{"compound": "Fe₄ZrSi₂", "space_group": "Pnnm", "system": "(010) surface plane", "method": "r2SCAN", "work function φ [eV]": 3.82}
{"compound": "BaZnC₂N₄", "space_group": "I4̄2d", "method": "r2SCAN", "modulus of rigidity [GPa]": 21, "tensile modulus [GPa]": 57}
{"compound": "Lu₂SCl₄", "space_group": "P1̄", "method": "r2SCAN", "formation energy [eV per atom]": -2.47}
{"compound": "Al₄W₂₄BaB₂₄As₂", "space_group": "P4̄2m", "system": "(001) surface plane", "method": "r2SCAN", "work function φ [eV]": 1.16}
{"compound": "ScCu2Al", "space_group": "Fm-3m", "system": "(221) surface", "method": "r2SCAN", "surface formation energy [J/m^2]": 1.67}
{"compound": "Ga₂InAsTe₂Se", "space_group": "Pmm2", "method": "r²SCAN+rVV10", "V/N [Å³ per atom]": 29.1}
{"compound": "AlTaCl8", "space_group": "C2/m", "method": "r²SCAN+rVV10", "modulus of rigidity [GPa]": 5, "tensile modulus [GPa]": 14}
{"compound": "BeZnCd₂Te₄", "space_group": "I4̄", "method": "PBEsol", "crystal density [g/cm^3]": 5.79, "decomposition energy ΔEd (compound minus competing phases) [meV per atom]": 12}